According to r²SCAN, Zn_Al near the a-Al2O3/a-In3GaZn2O8 interface (1.2 Å from interface 2 in a-Al2O3, coordinated by 4 O) (remark: one site in one model; shallow levels aren't counted) has a stable charge across the gap of amorphous In3GaZn2O8 of -1 e.
According to HISS, interstitial Zn near the interface of amorphous HfO2 on amorphous In3GaZn2O8 (7.0 Å into the amorphous In3GaZn2O8 from interface 2, bonded to 4 O at charge +2) (remark: one site in one model; shallow levels aren't counted) has a stable charge across the gap of amorphous In3GaZn2O8 of 2 e.